EAM (force field) run on AuNi in R-3m, No. 166, biaxially strained by -3% in the (0001) plane, cell otherwise fixed finished: energy relative to the unstrained cell = 28.04 meV/atom, mean in-plane stress, positive in tension = -11.39 GPa
PET-OMat-S (machine-learned potential) run on InN5Sc2Y2 in R3m, No. 160, biaxially strained by -4.5% in the (11-20) plane, cell otherwise fixed finished: energy relative to the unstrained cell = 76.70 meV/atom, mean in-plane stress, positive in tension = -23.14 GPa
PET-OMAD-S (machine-learned potential) run on GeN4Si2 in P21/m, No. 11, +2.4% strain applied along the [001] axis finished: energy relative to the unstrained cell = 5.462 meV/atom, uniaxial stress, positive in tension = 6.700 GPa
MACE-MPA-0 (machine-learned potential) run on NbO8TaY2 in C2, No. 5, uniaxial strain ∥ [100]: +2.4%, transverse dimensions constant finished: energy relative to the unstrained cell = 4.956 meV/atom, uniaxial stress, positive in tension = 4.904 GPa
DFT-PBEsol run on Al3GaO8Zn2 in Cm, No. 8, uniaxial strain ∥ [010]: +3%, transverse dimensions constant finished: energy relative to the unstrained cell = 7.436 meV/atom, uniaxial stress, positive in tension = 8.089 GPa
Stillinger-Weber (force field) run on ordered Hg0.8Zn0.2Se in R3m, No. 160, -1% strain applied along the [0001] axis finished: energy relative to the unstrained cell = 0.518 meV/atom, uniaxial stress, positive in tension = -0.611 GPa
DFT-PBEsol run on B8CrFe in P2/m, No. 10, -2.4% (001) biaxial strain finished: energy relative to the unstrained cell = 17.54 meV/atom, mean in-plane stress, positive in tension = -16.34 GPa
MACE-MPA-0+D3(BJ) (machine-learned potential) run on LaRbS2 in R-3m, No. 166, -0.8% strain applied along the [0001] axis finished: energy relative to the unstrained cell = 0.304 meV/atom, uniaxial stress, positive in tension = -0.406 GPa
MACE-MPA-0 (machine-learned potential) run on LaMnFeGe2 in I-4m2, +3% uniaxial strain along [110] finished: energy relative to the unstrained cell = 4.628 meV/atom, uniaxial stress, positive in tension = 2.557 GPa
DFT-PBEsol run on theta-CuGa2, +1.5% (001) biaxial strain (remark: doubtful) finished: energy relative to the unstrained cell = 3.471 meV/atom
DFT-PBEsol run on corundum-type Ti2O3 in R-3c, -0.5% biaxial strain in the (10-10) plane finished: energy relative to the unstrained cell = 0.535 meV/atom, mean in-plane stress, positive in tension = -1.717 GPa
PET-OMat-S+D3(BJ) (machine-learned potential) run on GaInO6Y2 in P-6m2, No. 187, uniaxial strain ∥ [1-100]: +2%, transverse dimensions constant finished: energy relative to the unstrained cell = 3.893 meV/atom, uniaxial stress, positive in tension = 4.508 GPa
SevenNet-0 (machine-learned potential) run on ordered Ga0.75Al0.25P in R3m, No. 160, -1.2% (0001) biaxial strain finished: energy relative to the unstrained cell = 2.380 meV/atom, mean in-plane stress, positive in tension = -1.546 GPa
MACE-MPA-0 (machine-learned potential) run on Cd3S2Se in Cm, No. 8, -1.5% (100) biaxial strain finished: energy relative to the unstrained cell = 2.193 meV/atom, mean in-plane stress, positive in tension = -0.857 GPa
Stillinger-Weber (force field) run on MoS2Se2W, sheet, both in-plane lattice constants changed by +1.6% finished: energy relative to the unstrained cell = 6.477 meV/atom, mean in-plane stress, positive in tension = 2.095 N/m
DFT-PBEsol run on AgNaO2 in C2/m, No. 12, +3% [010]/[100] shear strain finished: energy relative to the unstrained cell = 0.600 meV/atom, shear stress = 0.488 GPa
PET-OMAD-S (machine-learned potential) run on Al2Zn in P-3m1, No. 164, -3% (0001) biaxial strain finished: energy relative to the unstrained cell = 11.31 meV/atom, mean in-plane stress, positive in tension = -4.311 GPa
SevenNet-0 (machine-learned potential) run on tetragonal BaO3Ti, -1% strain applied along the [001] axis finished: energy relative to the unstrained cell = 0.219 meV/atom, uniaxial stress, positive in tension = -0.519 GPa
MACE-MPA-0 (machine-learned potential) run on AsGa, -3% (001) biaxial strain finished: energy relative to the unstrained cell = 12.27 meV/atom, mean in-plane stress, positive in tension = -2.829 GPa
PET-MAD-S 1.6 (machine-learned potential) run on AsGaInP in P3m1, No. 156, -1% strain applied along the [0001] axis finished: energy relative to the unstrained cell = 1.048 meV/atom, uniaxial stress, positive in tension = -1.354 GPa
PET-OMAD-S+D3(BJ) (machine-learned potential) run on ordered WS1.5Se0.5 in P3m1, No. 156, +1% strain applied along the [11-20] axis finished: energy relative to the unstrained cell = 1.122 meV/atom, uniaxial stress, positive in tension = 2.189 GPa
DFT-PBEsol run on K2MgH4 in I4/mmm, +2.4% biaxial strain in the (001) plane finished: energy relative to the unstrained cell = 3.011 meV/atom, mean in-plane stress, positive in tension = 1.253 GPa
DFT (LDA) run on ordered Si0.5Ge0.25Sn0.25 in P-4m2, No. 115, -1.5% (001) biaxial strain finished: energy relative to the unstrained cell = 4.336 meV/atom, mean in-plane stress, positive in tension = -1.959 GPa
DFT-PBEsol run on AlAs6In5 in Cm, No. 8, uniaxial strain ∥ [010]: -3%, transverse dimensions constant finished: energy relative to the unstrained cell = 8.585 meV/atom, uniaxial stress, positive in tension = -3.259 GPa